| Formula | Space group | Theory | Remark | Enthalpy of mixing ΔH_mix from the R-3m end members K3Au3Sb2 and Na3Au3Sb2 [meV atom⁻¹] |
|---|---|---|---|---|
| K2NaAu3Sb2 | R-3m | PBE | doubtful: the cell and its end members may not have kept one structure | 46.48 |